DFT results

Hf2TiN in Amm2 | PBEsol, quasi-harmonic to first order | orientationally averaged linear TEC α at room temperature (GGA-PBEsol): 5.8 10⁻⁶/K | average α_L (PBEsol, 300–1000 K): 6.3 10⁻⁶/K | GGA-PBEsol mean Grüneisen coefficient at room temperature: 1.13
orthorhombic InSnO3F in Amm2, orthorhombic | DFT-HSE06 | calculated minimum vertical gap between the valence and conduction bands: 2.82 eV
trigonal Y2PI2 in P-3m1, trigonal | DFT-r2SCAN | minimum over directions of the r2SCAN phonon-limited resistivity ρ at room temperature: 24.79 μΩ·cm | ρ_max/ρ_min over crystal directions in r2SCAN: 53.49 | ρ_ph(77 K) from Ziman's formula with r2SCAN: 5.81 μΩ·cm | phonon-limited (1/ρ)(dρ/dT) at room temperature from r2SCAN: 0.365 % per K | r2SCAN Drude scattering time τ at room temperature: 14.5 fs | Drude plasma frequency calculated with r2SCAN: 3.02 eV
PrIr2B2 in Fddd | DFT-PBEsol | isochoric thermal pressure coefficient γ_V at room temperature calculated with PBEsol: 3.43 MPa/K | PBEsol magnitude of the mean linear thermal expansivity at room temperature: 5.7 10⁻⁶/K
tetragonal Sr3Hg2 in P4/mbm, tetragonal | r²SCAN+rVV10 | theoretical density: 6.21 g/cm³ | ΔE vs. competing phases: 11 meV atom⁻¹ | atomization energy per atom: 1.94 eV atom⁻¹ | total DOS at the Fermi energy: 0.80 per eV per atom
orthorhombic Ca2MgPd2 in Immm, orthorhombic | DFT-r2SCAN | total magnetic moment per atom: 0.00 μB/atom
hexagonal Ba(OH)Cl (barium hydroxychloride) in P6_3mc, hexagonal | r²SCAN+rVV10 | static dielectric constant κ: 6.7
LaZn2Ga2 in I4/mmm, temperature: 300 | PET-OMat, anharmonic (SCPH), static frequency at 300 K, on a structure that the potential relaxed and DFT didn't | static SCPH frequency of the lowest zone-center optical mode at room temperature using an MLIP: 59 cm⁻¹
monoclinic Hg4BClF3 in Pm, monoclinic | r²SCAN+rVV10 | total magnetic moment per atom: 0.00 μB/atom
Zn4SI6 in R3 | DFT-HSE06 | calculated minimum vertical gap between the valence and conduction bands: 3.47 eV | calculated band gap with SOC: 3.12 eV
cubic NaReO3 in Pm-3m, cubic | DFT-r2SCAN (remark: the magnetic order is undecided) | max. atomic moment: 0.19 Bohr magnetons | J_s: 0.00 T | absolute DOS spin polarization at E_F: 0.0 % | energy of the lowest non-ferromagnetic order relative to the ferromagnetic state: -1 meV per magnetic atom
L12 ScPt3 in Pm-3m | DFT-r2SCAN | total magnetic moment per atom: 0.00 μB/atom